Formula	Space group	Case	Method	Remark	E_surf [J/m²]	expt.
tetragonal NaFeAlH6 (102) surface	P42/mmc	no spin	r2SCAN+rVV10	may be polar	0.65	-
K3Ti3Bi5Te	P-6m2	(0001) surface	r2SCAN+rVV10	-	0.22	-
rhombohedral Cu2GaO4 (11-23) surface	R-3m	-	r2SCAN meta-GGA	perhaps lowered by a distortion	0.75	-
tetragonal LiAgAl2Te4 (110) surface	I-4	-	r2SCAN+rVV10	-	0.47	-
tetragonal ThNi2Si2 (102) surface	I4/mmm	no spin	DFT (PBEsol)	-	1.85	-
hexagonal ordered Zr0.25Ti0.75 (11-20) surface	P6/mmm	-	r2SCAN meta-GGA	-	1.97	-
rhombohedral Nb2CH (10-14) surface	R-3m	-	r2SCAN meta-GGA	-	2.25	-
monoclinic ZrO2	P21/c	(11-1) surface	r2SCAN meta-GGA	-	1.16	ZrO2 (monoclinic, P21/c): mean surface energy 1.9 J/m² (surface enthalpy, derived from calorimetric data)